According to DFT (PBEsol), the band of the umbrella of CH3 bonded to Si (3 modes per cell) at the reacting site after the step Si-H* + SiMe3(NMe2) → Si-SiMe3* + HNMe2 on fully H-covered Si(110) surface (one terminal H per first-layer Si) (1.3 nm² cell) (remark: the product may have lower forms) has a harmonic band position averaged over modes with intensities as weights of 1199 cm-1. According to r²SCAN+rVV10, the band of the bend of OH bonded to Si (mixed with the rock of CH3 bonded to N; the highest in wavenumber of 3 such; one mode per cell) at the reacting site after the step O-H* + HfCp(NMe2)3 → O-Hf(C5H5)(NMe2)2* + HNMe2 on SiO2(101) (α-cristobalite, 4.9 single silanols/nm²) (1.6 nm² cell) (remark: such values missed their lab check in r2SCAN+rVV10; the product may have lower forms) has an ω_harm of 1186 cm-1.